Simulation summary

formula; space group; method; result
Ca2CePuN4; P2/m, no. 10; r²SCAN; μ_0M_s 0.38 T
CaCo2In3; Cmcm; r²SCAN; "μ_0M_s 0.29 T; P(E_F) -2 %"
VCl4; P-1, no. 2; r²SCAN+U+rVV10; μ_0M_s 0.083 T
K4CeY3Te8; R-3m, no. 166; r²SCAN+rVV10; μ_0M_s 0.020 T